Simulation summary

- product complex of the gas-phase protolysis Al(CH3CH(CH3)O)(CH3)2 + HCOOH → Al(HCOO)(CH3)2 + CH3CH(CH3)OH, spin-zero state: PBE0-D3(BJ)//ωB97X-D3(BJ) (remark: not checked against measurements) enthalpy relative to the separated reactants at 298 K -157.2 kJ mol⁻¹
- gas-phase conversion of NbCl5 to NbCl4I via protonolysis by HI with release of HCl: transition-state theory with Eckart tunneling on PBE0-D3(BJ)//ωB97X-D3(BJ) (remark: the same calculation in ωB97M-V missed its lab check on rates) common logarithm of the high-pressure limiting rate coefficient in cm³ molecule⁻¹ s⁻¹ at 100 °C -15.7, common logarithm of the high-pressure limiting rate coefficient in cm³ molecule⁻¹ s⁻¹ at 200 °C -15.1, common logarithm of the high-pressure limiting rate coefficient in cm³ molecule⁻¹ s⁻¹ at 300 °C -14.7, common logarithm of the high-pressure limiting rate coefficient in cm³ molecule⁻¹ s⁻¹ at 400 °C -14.4
- free-standing α-PbO2-type (Pbcn) SnO2(100) slab with 6 cation layers, indices based on a 4.7 × 5.7 × 5.2 Å unit cell, bare surfaces: LDA on r²SCAN+rVV10 geometries (remark: not checked against measurements) γ_surf (mean of both faces) 1.94 J/m2, energy with the rutile-structured bulk (P42/mnm) taken as zero 642.0 meV per cation, energy of the parent bulk crystal relative to bulk rutile (P42/mnm) 36.8 meV per cation, magnitude of the vacuum-level offset between the two faces 0.00 eV
- gas-phase dissociative ionization e⁻ + AlMe2(NH2) → AlMe2 + NH2⁺ + 2 e⁻: r²SCAN-D4//ωB97X-D3(BJ) (remark: not checked against measurements) thermochemical threshold Eth(0 K) 15.52 eV
- zinc-blende GeSi (F-43m), Ga on Ge's site: r²SCAN with HSE06 band edges + a hydrogenic model with r²SCAN's band mass (remark: this method missed its lab check) acceptor ionization energy (-/0) 0.03 eV, charge-state transition level (-/0) under the CBM 1.06 eV
- Co(CH2CHCH2)(CO)* → Co(CO)* + CH2CHCH2* on Co/Si-terminated CoSi(100): RPBE//rev-vdW-DF2 (remark: this method puts whole depositions too far uphill) reaction energy at infinite separation of the adsorbed species 0.25 eV
- isolated neutral Mn–Ta atom pair, lowest state found, repulsive part of V(R), classical collision of moving Mn with stationary Ta, lab-frame projectile energy: scalar-relativistic r²SCAN (remark: not checked against measurements) Sn at 130 eV 176 eV Å², Sn at 391 eV 354 eV Å², Sn at 1304 eV 700 eV Å², Sn at 3911 eV 1160 eV Å²
- wurtzite-type CoO(0001) surface with a bridging OH coverage of 5.7 nm⁻² (model of the native oxide of Co), reaction [C4H9S]* + MoCl5 → Cl* + [C4H9S]MoCl4 at a full inhibitor layer of butanethiol (bound by BuSH + OH* → C4H9S* + H2O; 5.7 per nm²), 1.40 nm² supercell, gas pressure 10 Pa: transition-state theory on r²SCAN+rVV10 (remark: not checked against measurements; a higher saddle may lie on the way; from a constrained structure, not a true saddle; in the adsorbed product the ligand only bridges to the surface; its electronic state is in doubt; other bonds change too; the separated products may be too high; with estimated vibrations) base-10 logarithm of the per-site net rate in s⁻¹ at 250 °C, assuming no competing reactions -11.2, base-10 logarithm of the per-site net rate in s⁻¹ at 400 °C, assuming no competing reactions -8.8, base-10 logarithm of the per-site net rate in s⁻¹ at 550 °C, assuming no competing reactions -7.2
- amorphous InGaZnO4, O atom (neighbours Zn at 1.89 Å (which has 4 O), In at 2.14 Å (6 O), Zn at 2.20 Å (5 O), In at 2.21 Å (6 O)), defect-free, quenched sample 3, 1 eV broadening, energy scale calibrated to ZnO's measured peak: r²SCAN with a full core hole (remark: not checked against measurements; a learned potential made the glass) O K-edge absorption cross section at the 1st of 4 peaks 0.88 Mb, O K-edge XAS peak cross-section (peak 2 of 4) 0.86 Mb, absolute height of the 3rd of 4 oxygen K-edge absorption peaks 0.77 Mb, O K-edge absorption cross section at the 4th of 4 peaks 0.61 Mb
- the gas-phase reaction Hf(N(CH3)2)3Cp + HOSiH2OSiH2OH → Hf(OSiH2OSiH2OH)(N(CH3)2)3 + CpH, second reactant: a molecular model of a pair of neighbouring silanols; surface modeled: silica: r²SCAN-D4//ωB97X-D3(BJ) (remark: not checked against measurements; a proton relay through the neighboring OH wasn't searched, and can be far lower; another of the model's groups binds in the highest saddle, which may lie too low) ΔH‡ (298 K, singlet path, vs. separated reactants) -2.5 kJ mol⁻¹
- gaseous CoCl2, partial pressure 10 Pa in 100 Pa of N2: unimolecular rate theory on ωB97M(2)//PBE0-D3(BJ) (remark: the same calculation in ωB97M-V missed its lab check on main-group rates; faster routes may be missing) log10 of an upper bound on the total one-step unimolecular decomposition rate in s⁻¹ at 100 °C -47.9, log10 of an upper bound on the total one-step unimolecular decomposition rate in s⁻¹ at 200 °C -34.3, log10 of an upper bound on the total one-step unimolecular decomposition rate in s⁻¹ at 300 °C -25.6, log10 of an upper bound on the total one-step unimolecular decomposition rate in s⁻¹ at 400 °C -20.1
- a free-standing (001) film of 6 cation layers cut from polar orthorhombic (Pca21) ZrO2, polar axis c, with 2 H2O taken up on each face per 27 Å² cell, faces named by its polarization as cut: LDA on r²SCAN+rVV10 geometries (remark: not checked against measurements) energy of the parent bulk crystal relative to the bulk monoclinic (P21/c) phase 40.1 meV per cation